Calculated properties

Sr<sub>2</sub>Nb<sub>5</sub>O<sub>9</sub> (#123), r2SCAN-relaxed structure
functional: LAK
(ρ₀λ)_a, constant mean free path: 21.8 ×10⁻¹⁶ Ω m²
ρ₀λ product along c (constant mean free path approximation): 174 ×10⁻¹⁶ Ω m²
ρλ product (constant mean free path, from the direction-averaged conductivity): 30.8 ×10⁻¹⁶ Ω m²

decomposition of surface-bound MoO<sub>3</sub> to surface-bound MoO<sub>2</sub> and oxygen adatom on Mo(110)
functional: rev-vdW-DF2
remark: this method puts whole depositions too far uphill
energy change of the surface reaction, each species adsorbed on its own: -0.80 eV

polar dissociation of an isolated Ir(C<sub>2</sub>H<sub>4</sub>)<sub>2</sub> molecule to Ir(C<sub>2</sub>H<sub>4</sub>)⁻ and C<sub>2</sub>H<sub>4</sub>⁺ by electron impact
functional: CCSD(T)//ωB97X-D3(BJ)
remark: not checked against measurements; a ground state's spin is unsure
thermodynamic threshold energy at 0 K: 11.77 eV

zinc-blende AlP (#216), Cu<sub>i</sub>
functional: r2SCAN
QTAIM charge of the Cu atom with the defect in the +1 charge state: 0.26 e

zircon-type HfSiO<sub>4</sub>, nearest-neighbor Va<sub>O</sub>–Va<sub>O</sub> pair, charge -1, spin 1/2, about C1 symmetry, nucleus: Si with 3 O at 1.68 to 1.70 Å, 2.75 Å from the atom with the most spin
functional: DD-PBE0 on HSE06 geometries
remark: this charge is never the stable one
Voronoi spin population of the atom: 0.096 electrons

alpha-quartz SiO2 (P3221), Al on Si's site next to N on O's site, charge 0, spin 1, about C1 symmetry
functional: HSE06
total spin population on the Al atoms: 0.00 electrons
total spin population on the N atoms: 1.80 electrons
total spin population on the O atoms: 0.19 electrons
total spin population on the Si atoms: 0.01 electrons

gas-phase dissociative ionization e⁻ + Ga(allyl)Me2 → GaMe2⁺ + allyl + 2 e⁻
functional: CCSD(T)//ωB97X-D3(BJ)
remark: not checked against measurements
thermodynamic threshold energy at 0 K: 8.61 eV

polar orthorhombic (Pca21) Hf0.5Zr0.5O2 with Ga on 6.25% of the cation sites, Sc on 6.25% of the cation sites and compensating vacancies on 3.12% of the O sites, stress-free, one quasi-random Hf14Zr14Ga2Sc2O62 cell, single domain, axis 1 the long one and 3 along the polarization as counted from fluorite
functional: HSE06
remark: not checked against measurements; the polar phase is strongly distorted; a more distorted form of the stress-free polar phase is lower
piezoelectric coefficient d<sub>33</sub>: -2.2 pm/V
piezoelectric coefficient d<sub>31</sub>: -4.6 pm/V
piezoelectric coefficient d<sub>32</sub>: -1.9 pm/V
piezoelectric coefficient d<sub>15</sub>: -4.1 pm/V
piezoelectric coefficient d<sub>24</sub>: 6.8 pm/V
effective thin-film piezoelectric constant d33,f, clamped in plane, along c: -3.92 pm/V

substitutional point defect Cu_N in an unsupported h-BN monolayer
functional: HSE06
remark: the conduction band edge is a weakly bound state; such values missed their lab check
(2+/+) CTL below the CBM: 6.33 eV
(+/0) CTL below the CBM: 4.20 eV
(0/−) CTL below the CBM: 0.57 eV

a single Ru adatom on one layer of pseudomorphic Cu on Ir(111)
functional: RPBE
remark: not checked against measurements; the adatom is metastable, as it's lower once it enters or rearranges the surface; it may sink or react before it hops; it's partly embedded in the top layer; the added element's arrangement is assumed
minimum activation energy for surface diffusion by hopping: 0.395 eV
energy barrier for the exchange mechanism with a surface atom: 0.075 eV

I-adsorbed Pt(111) (θ = 7.5 I/nm², initially adsorbate-free surface), removal of one surface atom as PtI2(g), in-plane supercell area: 0.80 nm2
functional: RPBE//r²SCAN+rVV10
remark: not checked against measurements; a rebuilt layer, which a real surface needn't reach; an upper bound
removal energy at the easiest site found, with any ligands taken from the surface: 1.54 eV

the reaction Ni(tmeda)Cl2* + SiCl3* → Ni(tmeda)Cl* + SiCl4* on Ni-terminated δ-Ni2Si(100) (axes b < a < c), tmeda: tetramethylethylenediamine
functional: r²SCAN+rVV10//rev-vdW-DF2
remark: the same calculation in rev-vdW-DF2 missed its lab check; only an estimate, as no saddle converged; further bonds break past the saddle
activation barrier with respect to the separately adsorbed reactants: 0.55 eV

vitreous Ga<sub>2</sub>O<sub>3</sub>, one He atom, single-cell bottleneck in a ring containing 5 gallium and 5 oxygen atoms, center-to-nearest-atom distance 1.52 Å in the pristine glass, closest approach 1.98 Å between He and O
functional: r²SCAN+rVV10
remark: a learned potential made the glass
length of the diffusive jump over the energy barrier: 3.0 Å
largest shift in position of a glass atom from before to after the hop: 0.2 Å
diffusion barrier of that individual hop from its less stable site, with coarser settings: 0.52 eV
E<sub>TS</sub> − E(deeper site) for that single hop at coarser settings: 0.84 eV

2H-MoS<sub>2</sub>, Pd<sub>Mo</sub>
functional: r²SCAN+rVV10
remark: this charge state isn't settled
QTAIM charge of the Pd atom with the defect in the 0 charge state: 0.34 e
QTAIM charge of the Pd atom with the defect in the -2 charge state: 0.35 e

reaction Ru(EtCp)2(g) + 14 HCOOH(g) → Ru(s) + 28 CO(g) + 23 H2(g)
functional: optB88-vdW//rev-vdW-DF2
remark: this method missed its lab check, putting depositions too far uphill
reaction energy from total electronic energies: 32.89 eV
reaction Gibbs energy at 200 °C with all gaseous species at partial pressures of 1 bar: 2.95 eV
reaction Gibbs energy at 300 °C with all gaseous species at partial pressures of 1 bar: -2.04 eV
reaction Gibbs energy at 400 °C with all gaseous species at partial pressures of 1 bar: -7.06 eV

aqueous [Cu(C2H8N2)2(H2O)2]²⁺, octahedral, doublet, ligand bound by 4 amine N; ligand, in any protonation state: ethylenediamine
functional: ωB97M-V/SMD//B3LYP-D4 with no outer waters
ε<sub>HOMO</sub>: -9.213 eV
ε<sub>LUMO</sub> (orbital may be diffuse): 0.051 eV
solvation energy from a continuum solvent model: -791.3 kJ mol⁻¹
μ about the COM: 3.38 D

zinc-blende GaAs (#216), nearest-neighbor H<sub>i</sub>–Va<sub>As</sub> pair, ground-state structure at each charge state q
functional: HSE06
P<sub>min</sub> (q = 0), lowest principal value of the elastic dipole tensor P<sub>ij</sub> (P > 0 for expansion): -13.0 eV
middle principal value of the elastic dipole tensor P<sub>ij</sub> at q = 0 (positive = expands the crystal): -2.6 eV
largest principal value of the elastic dipole tensor in charge state 0 (positive for lattice expansion): 3.4 eV

MgO (Fm-3m), interstitial H next to interstitial H, charge 0, C3v symmetry, local vibrational mode: the 4th highest of 4, mainly a rattling of the whole H2 molecule
functional: r2SCAN
remark: the structure may be metastable in r2SCAN; the structure changed as it relaxed
fraction of the mode's kinetic energy on the other of the two defect H atoms: 0.50
fraction of the mode's kinetic energy on one of the two H atoms of the defect: 0.24
mode KE fraction on one nearby O: 0.19
angle between ⟨111⟩ and the displacement of the other of the two H atoms in the defect: 1 deg

the aqueous equilibrium [WO2Cl2(OH)(H2O)]⁻ ⇌ [WO2Cl2(OH)2]²⁻ + H⁺
functional: r²SCAN-D4/SMD//B3LYP-D4 with no outer waters and a literature proton hydration energy
remark: the same calculation in ωB97M-V/SMD missed its lab check; the method's mean absolute error on like measurements is 4.0 log units
acid dissociation constant (pKa) at 25 °C: 4.6

amorphous ternary oxide containing gallium and zinc in a mole ratio of 1 to 1, Ga atom (neighbours O at 1.79, 1.83 and 1.85 Å; H at 1.70 Å; nearest metal Ga at 3.00 Å; 1.7 Å from the defect) at an O vacancy holding one H (charge 0; as H on metal; the missing O was bonded to 2 Ga and 1 Zn; nearest metals Ga at 1.6 Å, Ga at 1.9 Å, Zn at 2.5 Å, Zn at 3.0 Å and Zn at 3.3 Å)
functional: r2SCAN
remark: not checked against measurements; a learned potential made the glass; this method's Ga and In couplings were 30 to 70% too small in two measured radicals; the isotropic part lacks core polarization; this form is never the stable one in HSE06
⁶⁹Ga isotropic HFC constant: 205 MHz
smallest-magnitude ⁶⁹Ga A-tensor principal value: 186 MHz
principal ⁶⁹Ga HFCC (middle in magnitude): 186 MHz
principal ⁶⁹Ga hyperfine coupling constant of largest magnitude: 244 MHz

hydroxylated monoclinic HfO2(001), with 7.6 bridging OH per nm², reaction O-HfCl3* + H2O → O-HfCl2(OH)* + HCl (co-reactant's ligand exchange; following O-H* + HfCl4 → O-HfCl3* + HCl; the grafted Hf is bonded to two O and one OH of the surface; one surface proton has also moved), 1.06 nm² cell
functional: RPBE//r²SCAN+rVV10
remark: r2SCAN+rVV10 missed its lab check on barriers; a higher saddle may lie on the way; a lower path may exist; no saddle was found; the barrier may be largely the molecule's release from another site
forward reaction barrier from the adsorbed state: 0.86 eV

wurtzite Al<sub>0.75</sub>Sc<sub>0.25</sub>N doped with 4.17% La on the cation sites, cell and ions relaxed to zero stress, one Al<sub>34</sub>Sc<sub>12</sub>La<sub>2</sub>N<sub>48</sub> SQS cell, single ferroelectric domain
functional: r²SCAN+rVV10
remark: not checked against measurements
piezoelectric constant e<sub>33</sub>: 2.05 C m⁻²
piezoelectric constant e<sub>31</sub>: -0.68 C m⁻²
piezoelectric constant e<sub>15</sub>: -0.38 C m⁻²
e<sub>31</sub>,f: -1.69 C m⁻²

gas-phase DEA reaction SnCl(OH)<sub>2</sub> + e⁻ → Sn(OH)<sub>2</sub> + Cl⁻
functional: CCSD(T)//ωB97X-D3(BJ)
remark: not checked against measurements
thermodynamic threshold energy at 0 K: -1.78 eV

Ta (#229), randomly distributed substitutional P on Ta sites, defect-to-lattice-site ratio 3.0:100
functional: r²SCAN on PBEsol geometries
approximate Ta share of the projected DOS at the Fermi level: 100 %
approximate P share of the projected DOS at the Fermi level: 0.0 %